Simulation summary

the reaction Pt(CO)* → Pt* + CO* on Si-terminated PtSi(011) (axes b < a < c) precovered with 12.7 Pt per nm², 1.58 nm² cell by optB88-vdW//rev-vdW-DF2 (remark: the same calculation in rev-vdW-DF2 missed its lab check on clean surfaces' barriers; the surface itself rearranges; the layer rearranges into a lower form than its reference; the layer has a lower arrangement that the search missed; the barrier may be too high, as the path starts above the reactants' lowest state; counts from the reactant's rearranged layer; the top may be too high, as its layer is in a higher form than the reactant's; the layer is metastable) → activation energy (Ea) relative to the adsorbed reactant state 0.85 eV
otherwise H-covered Si(001)-2×1, band of the symmetric Si-H stretch of SiH3 bonded to Si (one mode per cell) at the reacting site after the step Si2H6(g) → Si2H5* + H* (at the two atoms of one dimer (bare Si and bare Si)), 2.4 nm² cell by r2SCAN+rVV10 (remark: not checked against measurements; the product may have lower forms) → infrared intensity I⊥ (per cell, field perpendicular to the surface plane) 0.4 km/mol
Mo(CH2CHCH2)Cp(CO)2 adsorbed on Mo(110) precovered with 9.1 CO per nm², slab cell with a surface area of 1.75 nm² by rev-vdW-DF2 (remark: this method missed its lab check on clean surfaces; it may split as it lands) → change in E_ads with respect to the pristine surface (positive = less strongly bound) 2.19 eV
an O vacancy near the interface of GeO2 on Ge(001), 2.1 Å into the amorphous GeO2 from interface 1, total charge 0, reaction: Ge-Ge + H2O → Ge-OH + H-Ge by r2SCAN+rVV10 + transition-state theory with a kT/h prefactor (remark: one path at one site in one model; r2SCAN's zero-point terms may not suit the hybrids; not checked against measurements) → log10 of the zero-point-energy-corrected forward reaction frequency in Hz (s⁻¹) at 125 °C -6.1, log10 of the zero-point-energy-corrected forward reaction frequency in Hz (s⁻¹) at 400 °C 1.9, decadic logarithm of the ZPVE-corrected rate constant of the reverse reaction in s⁻¹ at 125 °C 2.7, decadic logarithm of the ZPVE-corrected rate constant of the reverse reaction in s⁻¹ at 400 °C 7.1
interstitial oxygen near the interface of SiO2 on Si3N4, 1.4 Å from interface 2 in a-Si3N4, bonded to 2 Si for q = +2 and to 2 Si for q = -2 by TASK (remark: one site in one model; includes a wider rearrangement of the stack; its depth differs with its charge; the same calculation in HSE06 missed its lab check) → defect effective U parameter centered on charge state 0 0.10 eV
clean m-HfO2(001), C atom (in C5HF6O2; bonded to H and 2 C) of reacted hexafluoroacetylacetone (enol) (split into C5HF6O2 (on Hf and O) and H (on O)), θ = 0.95 nm⁻² by HSE06 ΔSCF on r2SCAN+rVV10 geometries (remark: not checked against measurements; the surface is metastable, as it has a lower form; other products may be lower) → C 1s core-level shift (CLS) referenced to C bonded to H and 2 C atoms in gas-phase hexafluoroacetylacetone (Hhfac) -2.29 eV
a-InZnO (In:Zn = 1:5), Zn atom (bonded to 4 O; 3.95 Å from the defect) at an O vacancy (charge 0; the missing O was bonded to 1 In and 3 Zn; nearest metals Zn at 1.3 Å, Zn at 1.5 Å, Zn at 2.1 Å, In at 2.6 Å and In at 3.4 Å) by LAK on r2SCAN geometries (remark: such values missed their lab check; a learned potential made the glass; includes a lasting rearrangement of the glass) → electric quadrupole interaction constant C_Q(⁶⁷Zn) 24.7 MHz
amorphous Sc2O3 network, one triplet O2 molecule, solute at rest in its lowest-energy site in one amorphous cell, centred 1.01 Å from the nearest atom of the solute-free host, minimum solute–host separation r(O–Sc) = 2.21 Å by r2SCAN+rVV10 (remark: a learned potential made the glass; bonds of the glass change; the search can miss sites where the gas takes an electron or reacts; the gas is partly an ion, which semilocal DFT favours; some of the gas's spin passes to the glass) → highest harmonic frequency of the guest (host atoms fixed) 1110 1/cm, 2nd highest harmonic frequency from the guest-only partial Hessian 380 1/cm, 3rd highest harmonic frequency from the guest-only partial Hessian 340 1/cm, 4th highest harmonic eigenfrequency of the guest with the glass immobilised 310 1/cm, 5th highest harmonic eigenfrequency of the guest with the glass immobilised 290 1/cm, 6th highest harmonic eigenfrequency of the guest with the glass immobilised 220 1/cm
amorphous GeSe2, one He atom, at one cell's bottleneck, centred 2.31 Å from the nearest atom of the undisturbed glass, closest contact He to Se 2.67 Å by transition-state theory on r2SCAN+rVV10 (remark: not checked against measurements; a learned potential made the glass; uncertain by an order of magnitude or more; a real film may be far more permeable) → log10 of that cell's dilute-gas permeability in mol/(m s Pa) at 25 °C -20.4, log10 of that cell's dilute-gas permeability in mol/(m s Pa) at 200 °C -17.7, log10 of that cell's dilute-gas permeability in mol/(m s Pa) at 400 °C -16.3
(0001) surface of β-Si3N4 terminated by NH2 (6.0 nm⁻²) and NH (6.0 nm⁻²), etch step (*N)2(*NH)Si(SH) + HCl(g) → (*N)2(*NH)SiCl + H2S(g) (HCl replacing SH), A_cell = 1.50 nm² by r2SCAN+rVV10 (remark: this method missed its lab check on barriers; a higher saddle may lie on the way; a lower path may exist; the saddle may be that of another motion) → transition-state energy relative to the separated reactants 1.23 eV, backward barrier from the surface-bound products 1.87 eV
Ta3N5 [Cmcm], Au on Ta's site, on the 8f site with 6 N neighbours at a mean 2.09 Å, with chemical potentials relative to the elements of 0 eV for Au and -1.68 eV for Ta by r2SCAN with HSE06 band edges (remark: not checked against measurements) → ΔEf(q = 0) with the Fermi energy at the VBM 7.75 eV, ΔEf(q = -1) with the Fermi energy at the VBM 9.17 eV, ΔEf(q = -2) with the Fermi energy at the VBM 10.37 eV, ΔEf(q = -3) with the Fermi energy at the VBM 11.97 eV, ΔEf(q = -4) with the Fermi energy at the VBM 13.38 eV, formation energy with the Fermi level at midgap 7.75 eV
Nb [Im-3m], interstitial F at the 1/2⟨111⟩ 71° mixed dislocation, Burgers vector 1/2⟨111⟩, line along ⟨111⟩, glide plane (110), one defect per 8.5 Å of line by r2SCAN on PBEsol geometries (remark: this method missed its lab check in other metals) → defect–dislocation interaction energy, with attraction counted as positive 0.49 eV
TiN(111), with a full layer of NH in the places of the next N, surface N atom (bonded to 2 H and 3 Ti; donating an H bond to Br; 0.2 Å above the adsorbate-free surface's top heavy atom) beside reacted HBr (split into Br (with no bond to the surface) and H (on N)), coverage 1.08 per nm² by RPBE ΔSCF on r2SCAN+rVV10 geometries (remark: its lab check passed, but had no case like this; an idealized termination; other products may be lower) → EB(N 1s) (EF = 0, calibrated to one experimental line) 397.68 eV, N 1s core-level shift with respect to the substrate line 0.46 eV
CuAu-I ordered GaInAs2, V_As–Te_As pair, In and Ga in alternate (001) planes (the real alloy is mostly random), charge 0, atom: Te with 2 Ga at 2.70 Å and 2 In at 2.81 to 3.43 Å, part of the defect by r2SCAN → QTAIM atomic charge of Te in the ground state -0.51 e
the gas-phase oxidative addition Pt(acac)2 + N2H4 → Pt(acac)2(NH2)2, acac: acetylacetonate by r2SCAN-D4//ωB97X-D3(BJ) (remark: the same calculation in ωB97M-V missed its lab check on transition metals' reaction enthalpies) → enthalpy of reaction at 298 K -51.2 kJ mol⁻¹
amorphous indium gallium zinc oxide with an atomic ratio of In:Ga:Zn = 1:2:1, O atom (bonded to 2 Ga and 1 Zn; 3.01 Å from the defect) at an O vacancy holding two H (charge +2; as one H on metal and a hydroxyl; the missing O was bonded to 1 In, 1 Ga and 1 Zn; nearest metals Zn at 1.9 Å, Ga at 2.1 Å, In at 2.9 Å, Ga at 3.3 Å and Ga at 3.3 Å) by HSE06 on r2SCAN geometries (remark: such values missed their lab check; a learned potential made the glass) → ¹⁷O NMR quadrupolar coupling parameter C_Q 5.24 MHz